Computed values

crystal, symmetry, functional, remark, formation energy [eV atom⁻¹]
LaNi2As2, P-3m1, AM05, -, -0.7
BeHgZn3S3Te2, Cm, r²SCAN, -, -0.6
In2Ga2P3Sb, Cmm2, r²SCAN, -, -0.3
Sr4InGa5Si2, Imm2, r²SCAN+D3(BJ)-ATM, -, -0.6
CsIrTe2, P6_3/mmc, RPA@r²SCAN, -, -0.6
Pb4SnS4Se, R3m, SevenNet-l3i5 (machine-learned potential), -, -0.5
Sc2CAs, P6_3/mmc, rev-vdW-DF2, -, -0.9
Cd4SSeTe2, P3m1, r²SCAN+D3(BJ), -, -0.6
AlInGa2Sb3As, Cm, HSE, -, -0.3
Sr5S4Se, C2/m, GGA-PBEsol, -, -2.2
Hf4FeNi, P4/mmm, r²SCAN, -, -0.1
Zn2Ag2Al, I4/mmm, PET-MAD-S 1.6 (machine-learned potential), -, 0.0
Ga2Se2Te, R3m, r²SCAN+rVV10, -, -0.4
K2Ag2Cd2Se3S, P1, GGA-PBEsol, -, -0.6
AgTlSnCl3F3, P1, LAK, doubtful: it includes the strain energy of another functional's geometry, -1.8
Sc3Sb2S, Immm, optB88-vdW, doubtful: it includes the strain energy of another functional's geometry, -1.3
Pd5InP, P4/mmm, HSE, doubtful: it includes the strain energy of another functional's geometry, -0.8
Ca5MgSSe5, Cm, SevenNet-0 (machine-learned potential), -, -1.9
SrAg2Te2, P-3m1, optB88-vdW, -, -0.7
Ta2WB6, R-3m, HSE, -, -0.5
NiAgSn8, C222, r²SCAN, -, 0.1
barium plumbate, R-3, GGA-PBEsol, -, -1.7
Rh3Sb, P6_3/mmc, SevenNet-0 (machine-learned potential), -, -0.2
Sn2C, I-4m2, GGA-PBEsol, -, 0.7